Calculated properties

Q: What does r2SCAN+rVV10 give for BrI$_2$In$_3$ (space group No. 164)?
A: The calculated density is 4.86 g/cm³, the formation energy ΔE$_{cp}$ relative to the most competing phases is 66 meV/atom and the crystal binding energy relative to isolated atoms is 2.58 eV atom⁻¹.

Q: What does r²SCAN give for antiperovskite Co$_3$NZn?
A: The calculated density is 8.27 g/cm³, the formation energy ΔE$_{cp}$ relative to the most competing phases is -31 meV/atom, the crystal binding energy relative to isolated atoms is 4.14 eV atom⁻¹ and the total DOS at the Fermi energy is 0.50 per eV per atom.

Task: estimate the GGA-PBEsol result for Li$_2$Sb (space group No. 189).
Answer: calculated density 3.94 g/cm³ and total DOS at the Fermi energy 0.27 per eV per atom
In the lab, Li2Sb (Mg2Ga type, P-62c) shows a density of 3.79 g/cm³ (directly measured density).

Task: estimate the r²SCAN result for Al$_2$CuLi (space group No. 225).
Answer: calculated density 3.86 g/cm³, formation energy ΔE$_{cp}$ relative to the most competing phases 45 meV/atom, crystal binding energy relative to isolated atoms 3.36 eV atom⁻¹ and total DOS at the Fermi energy 0.20 per eV per atom

Task: estimate the r²SCAN result for MgO$_2$Zn (space group No. 166).
Answer: calculated density 5.31 g/cm³, formation energy ΔE$_{cp}$ relative to the most competing phases 51 meV/atom and crystal binding energy relative to isolated atoms 4.47 eV atom⁻¹

Task: estimate the r²SCAN result for HoIn$_5$Tl$_4$ (space group No. 65).
Answer: calculated density 9.39 g/cm³, formation energy ΔE$_{cp}$ relative to the most competing phases 36 meV/atom and total DOS at the Fermi energy 0.37 per eV per atom

Task: estimate the r2SCAN+rVV10 result for C$_2$Cl$_2$Hf$_2$Ti (space group No. 166).
Answer: calculated density 7.69 g/cm³, formation energy ΔE$_{cp}$ relative to the most competing phases 19 meV/atom, crystal binding energy relative to isolated atoms 6.70 eV atom⁻¹ and total DOS at the Fermi energy 0.23 per eV per atom

Task: estimate the r²SCAN result for AlLiO$_4$Ti (space group No. 91).
Answer: calculated density 3.55 g/cm³, formation energy ΔE$_{cp}$ relative to the most competing phases 34 meV/atom and crystal binding energy relative to isolated atoms 6.13 eV atom⁻¹

Task: estimate the r²SCAN result for GeSbZr (space group No. 62).
Answer: calculated density 7.39 g/cm³, formation energy ΔE$_{cp}$ relative to the most competing phases 37 meV/atom, crystal binding energy relative to isolated atoms 4.65 eV atom⁻¹ and total DOS at the Fermi energy 0.42 per eV per atom

Q: What does r²SCAN give for HfIrSi (space group No. 62)?
A: The calculated density is 14.07 g/cm³, the formation energy ΔE$_{cp}$ relative to the most competing phases is -116 meV/atom, the crystal binding energy relative to isolated atoms is 7.21 eV atom⁻¹ and the total DOS at the Fermi energy is 0.58 per eV per atom.

Q: What does r²SCAN give for NOP (space group No. 145)?
A: The calculated density is 3.02 g/cm³, the formation energy ΔE$_{cp}$ relative to the most competing phases is 27 meV/atom and the crystal binding energy relative to isolated atoms is 4.93 eV atom⁻¹.

Q: What does GGA-PBE give for Ir$_2$LuY (space group No. 225)?
A: The calculated density is 13.74 g/cm³, the formation energy ΔE$_{cp}$ relative to the most competing phases is 8 meV/atom, the crystal binding energy relative to isolated atoms is 6.59 eV atom⁻¹ and the total DOS at the Fermi energy is 0.40 per eV per atom.

Task: estimate the r²SCAN result for Ba$_9$O$_{24}$P$_4$V$_2$ (space group No. 164).
Answer: calculated density 5.20 g/cm³, formation energy ΔE$_{cp}$ relative to the most competing phases 4 meV/atom and crystal binding energy relative to isolated atoms 5.95 eV atom⁻¹

Task: estimate the r²SCAN result for Cd$_4$PdPt$_4$ (space group No. 139).
Answer: calculated density 14.68 g/cm³, formation energy ΔE$_{cp}$ relative to the most competing phases 48 meV/atom, crystal binding energy relative to isolated atoms 3.79 eV atom⁻¹ and total DOS at the Fermi energy 0.31 per eV per atom

Q: What does r²SCAN give for BiPd (space group No. 198)?
A: The calculated density is 12.12 g/cm³, the formation energy ΔE$_{cp}$ relative to the most competing phases is 167 meV/atom, the crystal binding energy relative to isolated atoms is 3.32 eV atom⁻¹ and the total DOS at the Fermi energy is 0.25 per eV per atom.
Experiment gives BiPd (sobolevskite, P63/mmc) a density of 11.88 g/cm³ (X-ray density).

Task: estimate the r2SCAN+rVV10 result for ISbSe (space group No. 156).
Answer: calculated density 5.53 g/cm³, formation energy ΔE$_{cp}$ relative to the most competing phases 47 meV/atom and crystal binding energy relative to isolated atoms 2.64 eV atom⁻¹
Measurements on ISbSe (Pnma) find a density of 5.88 g/cm³ (298 K, X-ray).

Task: estimate the r2SCAN+rVV10 result for Rb2MoSe4 (space group Pnma, No. 62).
Answer: calculated density 4.23 g/cm³, formation energy ΔE$_{cp}$ relative to the most competing phases -20 meV/atom and crystal binding energy relative to isolated atoms 3.62 eV atom⁻¹

Task: estimate the DFT-LDA result for CsAuZn2 (space group R-3m).
Answer: calculated density 7.17 g/cm³ and total DOS at the Fermi energy 0.35 per eV per atom

Task: estimate the r²SCAN result for H$_3$O$_3$Pr (space group No. 176).
Answer: calculated density 4.64 g/cm³ and formation energy ΔE$_{cp}$ relative to the most competing phases -59 meV/atom
Measurements on it find a density of 4730 kg/m³ (hexagonal).

Q: What does r²SCAN give for InPaPt (space group No. 216)?
A: The calculated density is 12.25 g/cm³, the formation energy ΔE$_{cp}$ relative to the most competing phases is 48 meV/atom and the crystal binding energy relative to isolated atoms is 5.59 eV atom⁻¹.

Task: estimate the r²SCAN result for Ga$_2$O$_7$Si$_2$ (space group No. 2).
Answer: calculated density 4.22 g/cm³ and crystal binding energy relative to isolated atoms 5.74 eV atom⁻¹

Task: estimate the r2SCAN+rVV10 result for Cs2TlSbI6 (space group R-3).
Answer: calculated density 4.76 g/cm³, formation energy ΔE$_{cp}$ relative to the most competing phases 33 meV/atom and crystal binding energy relative to isolated atoms 2.56 eV atom⁻¹

Q: What does r2SCAN+rVV10 give for Br$_4$Ga$_2$Pb (space group No. 65)?
A: The calculated density is 4.74 g/cm³, the formation energy ΔE$_{cp}$ relative to the most competing phases is 123 meV/atom and the crystal binding energy relative to isolated atoms is 2.85 eV atom⁻¹.

Q: What does r²SCAN give for AlB2-type Si$_2$Yb?
A: The calculated density is 6.95 g/cm³, the formation energy ΔE$_{cp}$ relative to the most competing phases is 28 meV/atom and the crystal binding energy relative to isolated atoms is 4.32 eV atom⁻¹.
Experiment gives it a density of 7.54 g/cm³ (hexagonal).